Calculated properties

[r²SCAN] Mg4La2IrRh [#38]: formation energy per atom = -0.49 eV/atom